Within DFT (r2SCAN), Nb2O15Sr4Ti3 (space group R-3m) is found to have a total magnetic moment per atom of 0.00 μB per atom.